Computed values

* adsorbate-free Si(100) with buckled Si-Si dimers in a p(2×2) arrangement, Si atom (in C3H9Si; bonded to 3 C, and to Si of the surface) of reacted SiMe3(NHSiMe3) (split into C3H9Si (on Si) and C3H10NSi (on Si)), surface concentration Γ = 0.85 nm⁻²: r2SCAN on r2SCAN+rVV10 geometries (remark: other products may be lower) Bader charge of Si (ground state) 2.34 e, Bader charge of Si (with the core hole, counting its charge) 0.97 e, adsorbate's gain of Bader electrons with the core hole (which overstates the charge transfer) 1.01
* OH-terminated amorphous SiO₂ (4.1 OH nm⁻²), Si atom (in C3H8ClOSi; bonded to O, C and Cl, and to O of the surface) of the adsorbed product of the step O-Si(nPr)Cl2* + H2O → O-Si(nPr)Cl(OH)* + HCl (earlier: Si(nPr)Cl3 binds at O-H and loses Cl as HCl), surface concentration Γ = 0.69 nm⁻²: r2SCAN on r2SCAN+rVV10 geometries (remark: one small patch, and a learned potential made the glass; the surface is metastable, as it has a lower form; the product may have lower forms) Bader charge of Si (ground state) 3.02 e, Bader charge of Si (with the core hole, counting its charge) 2.67 e, adsorbate's gain of Bader electrons with the core hole (which overstates the charge transfer) 0.22
* β-trisilicon tetranitride [P6₃/m], Ptᵢ, charge -2, atom: Si with 4 N at 1.77 to 1.85 Å and 1 Pt at 2.47 Å, 2.5 Å from the defect: r2SCAN Bader charge of Si (ground state) 2.97 e, change in the Bader charge of Si (from the perfect crystal) -0.11 e
* 4H-carborundum [P6₃mc], Hᵢ–V_C, 4H, q = +1, C site (4 × Si at 1.89 Å): r2SCAN Bader charge of Si (mean over 2 atoms 3.2 Å from the defect's centre) 2.75 e, Bader charge of C (one atom 3.5 Å from the defect's centre) -2.71 e